DFT results

Li4YAs2 (space group R-3m, No. 166), (0001) slab; r²SCAN; work function: 1.97 eV
MgZnGa (space group C2/m), (31-2) surface; r²SCAN; work function: 3.99 eV
beta-Mn-type Mo3Re2C, (2 1 1) slab; r²SCAN; work function: 4.27 eV
TaCo2B2 (space group C2/m, No. 12), (3 1 -1) slab; r²SCAN; work function: 4.79 eV